Simulation summary

Y,H-codoped t-HfO2 (P42/nmc) with 3.12% Y on the cation sublattice and 1.56% H on the anion sublattice, zero stress, one Hf31YO63H special quasirandom structure (SQS) by r2SCAN+rVV10 → ECN(Y) 7.6, average bond distance of Y to its bonded neighbors 2.267 Å, ECN(Hf) 6.6, average bond distance of Hf to its bonded neighbors 2.137 Å, ECN(O) 3.3, average bond distance of O to its bonded neighbors 2.141 Å
P21/c monoclinic ZrO2 with cation-site Y (6.25%) and anion-site H (3.12%), zero stress, one Zr30Y2O62H2 special quasirandom structure (SQS) by r2SCAN+rVV10 → ECN(Y) 6.9, average bond distance of Y to its bonded neighbors 2.244 Å, ECN(Zr) 6.7, average bond distance of Zr to its bonded neighbors 2.140 Å, ECN(O) 3.4, average bond distance of O to its bonded neighbors 2.146 Å